crystal; space group; case; method; mean surface energy γ [J m-2]; azimuthally averaged mean surface stress (tensile > 0) [N/m]
LaRu2RhB2; Cmmm; (110) surface, ending in LaRu over B and, on the other side, ending in B over RuRh; r²SCAN; 2.18; 0.8